Computed values

the aqueous reaction H3PO4 + Al(OH)2(NHAl(OH)2(H2O))(H2O) → P(O)(OH)2(OAl(OH)2(H2O)) + Al(OH)2(NH2)(H2O), undissociated molecules at 1 mol/L in pure water, no explicit solvent by LC-ωPBE-D3(BJ)/SMD//B3LYP-D4 (remark: checked against only a few measurements) -> change in Gibbs energy on reaction at 25 °C -70.5 kJ mol⁻¹